Yb5Sn3 (space group I4/mcm, No. 140); DFT-r2SCAN; ΔEf: -0.74 eV atom⁻¹
C12H32Br2CoO10 (space group P-1, No. 2); r²SCAN+rVV10 shifted to the HSE06 gap; principal refractive index at 589 nm (36° from b): 1.51; n(589 nm) at 48° from c: 1.54; RI at 589 nm (vibration direction 19° from a): 1.56